Task: estimate the HSE06 result for the (411) surface of Ga-1212 (Sr₂YCu₂GaO₇) (Sr termination above Cu₂O₄ (out of Cu₂O₅) and Y₂O, from the bulk band edges).
Answer: ionization energy 5.8 eV

Task: estimate the HSE06 result for the (010) surface of bismuth orthotantalate (Pnc2) (O termination above O and BiTa, from the bulk band edges).
Answer: electron affinity χ 2.9 eV

Q: What does DD-RSH-CAM give for interstitial Te in TeO3 (R-3c)?
A: The charge-state transition level (6+/5+) referenced to the VBM is 1.25 eV, the charge-state transition level (6+/5+) under the CBM is 2.81 eV, the charge-state transition level (5+/4+) referenced to the VBM is 1.27 eV, the charge-state transition level (5+/4+) under the CBM is 2.79 eV, the charge-state transition level (4+/2+) referenced to the VBM is 2.71 eV and the charge-state transition level (4+/2+) under the CBM is 1.35 eV.

Task: estimate the r²SCAN result for the (10-11) surface of Ba₃MnN₃ (P6₃/m) (Ba termination above Ba and N).
Answer: work function 2.2 eV